Simulation summary

Hf2Zr6C3 [R-3m]
functional: r2SCAN meta-GGA
volume: 18 Å³ per atom

C<sub>3</sub>SiTi<sub>4</sub> MAX phase
functional: r2SCAN meta-GGA
volume: 12 Å³ per atom